Simulation summary

## alpha-Nb₂C (010) surface (space group Pnma), 4.6 Å thick
DFT-PBEsol results
work function Φ: 3.67 eV

## tetragonal Y₃ScAg₂ (101) surface (space group P4/mmm), 17.0 Å thick
DFT (LDA) results
work function Φ: 3.58 eV

## rhombohedral Ag₆Cu (112̄0) surface (space group R3̄), 7.5 Å thick
DFT-r2SCAN results
work function Φ: 4.00 eV

## orthorhombic Mg₂Si (space group Pnma), point defect Al_Si, 1/16 substitution
r2SCAN+SOC results
density of states within about 0.4 eV of the Fermi energy: 0.210 states/eV per atom